Calculated properties

PBEsol on HSE06 geometries predicts that the sodium-vacancy pair (Na_Zn–V_O) in wurtzite ZnO (charge 0, spin 1/2, about Cs symmetry, nucleus: Na with 3 O at 2.16 to 2.18 Å, part of the defect, 3.27 Å from the atom with the most spin) (remark: this charge is never the stable one; the isotropic part lacks core polarization) has a ²³Na Fermi contact term of 36.6 MHz and an anisotropic HFCC b for Na-23 (A_parallel = a + 2b) of 3.96 MHz.